Computed values

At the LDA level, the (010) surface of Cs2BaCd2O4 in C2/m (4.0 Å film) shows a surface energy σ of 0.59 J/m2. According to r2SCAN, ScHf2N3(10-10) in P-3m1 (t_film = 13.7 Å) has a surface energy σ of 3.08 J/m2.